Computed values

NbW$_2$Ge$_2$Si$_4$ (I4mm, #107)
functional: r2SCAN+SOC
remark: doubtful: it includes the strain energy of another functional's geometry
E$_f$: -0.21 eV atom⁻¹

HfMoGe (Pnma, #62)
functional: BEEF-vdW
remark: doubtful: it includes the strain energy of another functional's geometry
E$_f$: -0.51 eV atom⁻¹

PdNi$_2$Si$_4$ (R-3m, #166)
functional: N12
remark: doubtful: it includes the strain energy of another functional's geometry
E$_f$: -0.51 eV atom⁻¹

Y$_2$TeS (R3m, #160)
functional: DFT-r2SCAN
E$_f$: -1.96 eV atom⁻¹

Zr$_3$Au (P4/mmm, #123)
functional: DFT-PBEsol
E$_f$: -0.33 eV atom⁻¹

MgPd3Cu2 (P-3m1)
functional: DFT (LDA)
remark: doubtful: it includes the strain energy of another functional's geometry
E$_f$: -0.35 eV atom⁻¹

Cs$_2$CaZn$_2$Se$_3$S (Cm, #8)
functional: PET-OMAD-S+D3(BJ) (machine-learned potential)
E$_f$: -1.27 eV atom⁻¹

BaCaPdO$_3$ (C2/c, #15)
functional: DFT-PBEsol
E$_f$: -2.08 eV atom⁻¹

Nb2Sn3S7Se3 (Cm), sheet, 1 layer
functional: SG4
remark: doubtful: it includes the strain energy of another functional's geometry
E$_f$: -0.57 eV atom⁻¹

MgZrSe2 (P63/mmc)
functional: DFT (LDA)
remark: doubtful: it includes the strain energy of another functional's geometry
E$_f$: -1.27 eV atom⁻¹

Zr$_4$TaN$_4$ (I4/m, #87)
functional: PET-MAD-S 1.6 (machine-learned potential)
E$_f$: -1.71 eV atom⁻¹

CoGa2 (P4/mmm)
functional: BEEF-vdW
E$_f$: -0.23 eV atom⁻¹

PtNi$_2$Te$_3$Se$_2$S (P1, #1)
functional: rev-vdW-DF2
E$_f$: -0.31 eV atom⁻¹

IrGe$_4$ (Ccce, #68)
functional: DFT-HSE06
remark: doubtful: it includes the strain energy of another functional's geometry
E$_f$: -0.11 eV atom⁻¹

BaPdS2 (Cmcm)
functional: DFT-r2SCAN
E$_f$: -1.45 eV atom⁻¹

KAgReBr$_5$Cl (P1, #1)
functional: MACE-MPA-0 (machine-learned potential)
E$_f$: -0.84 eV atom⁻¹

Ga$_5$SbAs$_2$Se$_3$ (Pmm2, #25)
functional: DFT-PBEsol
E$_f$: -0.36 eV atom⁻¹

Ti$_3$Nb$_2$Al$_2$C$_3$ (R3m, #160)
functional: DFT-r2SCAN
E$_f$: -0.82 eV atom⁻¹

W$_3$S$_4$TeSe (Imm2, #44)
functional: rev-vdW-DF2
E$_f$: -0.70 eV atom⁻¹

Nb2GaN (P63/mmc)
functional: optPBE-vdW
remark: doubtful: it includes the strain energy of another functional's geometry
E$_f$: -0.73 eV atom⁻¹

LuScO3 (P63/mmc)
functional: DFT-HSE06
E$_f$: -3.71 eV atom⁻¹

LaRhNiSnAs (P4/nmm, #129)
functional: r2SCAN+rVV10
E$_f$: -0.89 eV atom⁻¹

BeZn2Te3 (Imm2)
functional: DFT-HSE06
E$_f$: -0.56 eV atom⁻¹

K$_2$VBr$_6$ (Fm-3m, #225)
functional: DFT-r2SCAN
E$_f$: -1.54 eV atom⁻¹